Computed values

PBEsol gives CaHgO2 (R-3m) a C33 of 256.2 GPa, a C44 of 3.91 GPa and a Voigt-Reuss-Hill Poisson ratio ν_VRH of 0.392.

PBEsol predicts that W2Mo2GeSi7 (P4mm) has a C33 of 512.4 GPa, a C44 of 201.3 GPa, a Voigt-Reuss-Hill Poisson ratio ν_VRH of 0.170, a polycrystalline longitudinal elastic wave velocity vl of 7.433 km s⁻¹, a polycrystalline transverse sound velocity of 4.689 km s⁻¹ and a Debye characteristic temperature from elastic data of 645.1 K.

PBEsol gives Nb3Mn2Pd (P4/mmm, #123) a C33 of 341.6 GPa, a C44 of 76.45 GPa, a Voigt-Reuss-Hill Poisson ratio ν_VRH of 0.336, a polycrystalline longitudinal elastic wave velocity vl of 5.909 km s⁻¹, a polycrystalline transverse sound velocity of 2.935 km s⁻¹ and a Debye characteristic temperature from elastic data of 400.7 K.

vdW-DF-cx predicts that La2ZnO2 (I4/mmm, #139) has a C33 of 89.01 GPa, a C44 of 19.16 GPa, a Voigt-Reuss-Hill Poisson ratio ν_VRH of 0.302, a polycrystalline longitudinal elastic wave velocity vl of 4.234 km s⁻¹, a polycrystalline transverse sound velocity of 2.255 km s⁻¹ and a Debye characteristic temperature from elastic data of 270.6 K.

PBEsol gives YCuZnAl2 (I4mm) a C33 of 141.9 GPa, a C44 of 62.10 GPa, a free-carrier plasma energy averaged over all directions of 5.688 eV, a basal-plane Drude plasma energy ħω_p of 5.762 eV, a Drude plasma frequency for light polarized along c of 5.538 eV and a product of resistivity and electron mean free path, averaged over directions of 11.88 10⁻¹⁶ Ω m².

HSE06 predicts that TaV2SiC4 (P3m1, #156) has a C33 of 369.5 GPa, a C44 of 69.40 GPa, a Voigt-Reuss-Hill Poisson ratio ν_VRH of 0.320, a polycrystalline longitudinal elastic wave velocity vl of 7.328 km s⁻¹, a polycrystalline transverse sound velocity of 3.768 km s⁻¹ and a Debye characteristic temperature from elastic data of 555.0 K.

r2SCAN predicts that Ga7AlN5As3 (P3m1, #156) has a C33 of 261.6 GPa, a C44 of 57.28 GPa, a Voigt-Reuss-Hill Poisson ratio ν_VRH of 0.287, a Vickers hardness HV from an empirical formula of 9.103 GPa, a polycrystalline longitudinal elastic wave velocity vl of 6.005 km s⁻¹ and a polycrystalline transverse sound velocity of 3.284 km s⁻¹.

PBEsol gives ordered Ba0.5Sr0.5F2 (P4/mmm, #123) a C33 of 113.4 GPa, a C44 of 28.23 GPa, a Voigt-Reuss-Hill Poisson ratio ν_VRH of 0.309, a polycrystalline longitudinal elastic wave velocity vl of 4.747 km s⁻¹, a polycrystalline transverse sound velocity of 2.498 km s⁻¹ and a Debye characteristic temperature from elastic data of 319.9 K.

PBEsol gives V4Cu2CN (P-3m1, #164) a C33 of 306.0 GPa, a C44 of 63.22 GPa, a Voigt-Reuss-Hill Poisson ratio ν_VRH of 0.321, a polycrystalline longitudinal elastic wave velocity vl of 6.734 km s⁻¹, a polycrystalline transverse sound velocity of 3.456 km s⁻¹ and a Debye characteristic temperature from elastic data of 517.8 K.

PBEsol predicts that CaCu2GaSi (I4mm) has a C33 of 143.4 GPa, a C44 of 35.44 GPa, a free-carrier plasma energy averaged over all directions of 6.149 eV, a basal-plane Drude plasma energy ħω_p of 5.650 eV, a Drude plasma frequency for light polarized along c of 7.043 eV and a product of resistivity and electron mean free path, averaged over directions of 10.57 10⁻¹⁶ Ω m².

PBEsol predicts that ordered ZnS0.75Te0.25 (I-42m, #121) has a C33 of 94.55 GPa, a C44 of 43.03 GPa, a frequency of the highest optical mode at Γ in the computed cell of 313.4 cm^-1, a Voigt-Reuss-Hill Poisson ratio ν_VRH of 0.305, a polycrystalline longitudinal elastic wave velocity vl of 4.830 km s⁻¹ and a polycrystalline transverse sound velocity of 2.560 km s⁻¹.

PBEsol predicts that Ta3PdZn2 (P4/mmm) has a C33 of 266.1 GPa, a C44 of 134.6 GPa, a Voigt-Reuss-Hill Poisson ratio ν_VRH of 0.312, a polycrystalline longitudinal elastic wave velocity vl of 4.642 km s⁻¹, a polycrystalline transverse sound velocity of 2.427 km s⁻¹ and a Debye characteristic temperature from elastic data of 323.8 K.

HSE06 predicts that Cs3AuC4N4 (R3c, #161) has a C33 of 21.71 GPa, a C44 of 4.07 GPa, a Voigt-Reuss-Hill Poisson ratio ν_VRH of 0.356, a polycrystalline longitudinal elastic wave velocity vl of 2.059 km s⁻¹, a polycrystalline transverse sound velocity of 0.973 km s⁻¹ and a Debye characteristic temperature from elastic data of 109.2 K.

PBEsol gives FrLiCuPo2 (I-4m2, #119) a C33 of 31.22 GPa, a C44 of 17.66 GPa, a Voigt-Reuss-Hill Poisson ratio ν_VRH of 0.315, a polycrystalline longitudinal elastic wave velocity vl of 2.192 km s⁻¹, a polycrystalline transverse sound velocity of 1.139 km s⁻¹ and a Debye characteristic temperature from elastic data of 120.8 K.

PBEsol gives Zr2SnN (P63/mmc) a C33 of 262.6 GPa, a C44 of 95.13 GPa, a Voigt-Reuss-Hill Poisson ratio ν_VRH of 0.282, a polycrystalline longitudinal elastic wave velocity vl of 5.730 km s⁻¹, a polycrystalline transverse sound velocity of 3.155 km s⁻¹ and a Debye characteristic temperature from elastic data of 408.2 K.

PBEsol gives LaPtGe3 (I4mm, #107) a C33 of 156.1 GPa, a C44 of 44.20 GPa, a free-carrier plasma energy averaged over all directions of 4.569 eV, a basal-plane Drude plasma energy ħω_p of 5.187 eV, a Drude plasma frequency for light polarized along c of 2.973 eV and a product of resistivity and electron mean free path, averaged over directions of 19.22 10⁻¹⁶ Ω m².